Calculated properties

With PET-OMat-S (machine-learned potential), we obtain for Mo3W4 (space group R3m) a shear modulus (Hill average) of 132.1 GPa, a Young's modulus (Hill average) of 341.6 GPa, an elastic constant C11 of 445.8 GPa, an elastic constant C12 of 184.0 GPa, an elastic constant C13 of 193.8 GPa and an elastic constant C33 of 437.5 GPa.
Calculations on a sheet of CaSn2Br6 (space group C2/m) (1 layer) with rVV10 yield a formation energy of -1.41 eV per atom.
Calculations on a zirconium-for-lead substitution in lead diselenide (PbSe2) (space group I4/mcm) (1 of 8 replaced) with HSE06 (remark: doubtful) yield a substitution energy of -1.29 eV.
Calculations on a neutral indium vacancy defect (site 1 of 2) in In3N8Sc2Y3 (space group C2/m) (32-atom supercell) with r²SCAN+D3(BJ)-ATM yield a net spin moment of the cell of 2.917 μB and a largest spin moment on one atom of 0.443 μB.
Calculations on an ultrathin sheet of MoNb2Te6 (space group C2/m) (2-layer) with r²SCAN+D3(BJ) yield a work function of 4.87 eV.
With r²SCAN, we obtain for CaGa3Mg(100) (space group I-4m2) (8.5 Å thick film) (remark: doubtful) a density of states within about 0.2 eV of the Fermi level of 0.356 states/eV per atom.
With GGA-PBEsol, we obtain for AgHfInS3(110) (space group Cmcm) (7.0 Å thick film) an electron affinity of 4.26 eV.
With r²SCAN, we obtain for AgAuCo4Zr6 (space group I4/mmm) a calculated band gap of 0.00 eV.
Calculations on Ni substituting for Rh in LaRhSb2 (space group C2/m) (1 in 8) with SCAN+rVV10 (remark: doubtful: it includes the strain energy of another functional's geometry) yield a substitution energy of 0.26 eV.
Calculations on a neutral Ga-on-In antisite (site 1 of 2) in In3Ga2N5 (space group Imm2) (30-atom cell) with RS-DDH yield a calculated widest gap near the Fermi level of 1.117 eV and a calculated gap between filled and empty levels of 1.117 eV.
Calculations on an ultrathin sheet of GeSSe (space group P21/c) (2-layer) with r²SCAN+rVV10 yield an ionization potential of 6.28 eV.
With GGA-PBEsol, we obtain for Rh3Ga (space group Pm-3m) a density of states within about 0.2 eV of the Fermi level of 1.136 states/eV per atom, a mean Fermi velocity of 2.972 10⁵ m/s, a shear modulus (Hill average) of 61.23 GPa, a Young's modulus (Hill average) of 169.6 GPa, an elastic constant C11 of 276.4 GPa and an elastic constant C12 of 231.0 GPa.
Calculations on PdPt4Zn5(110) (space group P4/mmm) (6.0 Å thick film) with r²SCAN yield a mean distance to the nearest neighbour of 2.617 Å, a distance between the film's outermost nuclei of 4.232 Å and a shortest distance between two atoms of 2.571 Å.
Calculations on AgFNiO4S (space group P-1) with r²SCAN+rVV10 yield a largest spin moment on one atom of 1.720 μB.
With r²SCAN-L, we obtain for GeTaTe4 (space group Cmc21) (remark: doubtful: it includes the strain energy of another functional's geometry) a formation energy of -0.19 eV per atom.
Calculations on Co3Cu3Ta2(010) (space group Cm) (9.0 Å thick film) with HSE06 yield a calculated band gap of 0.00 eV.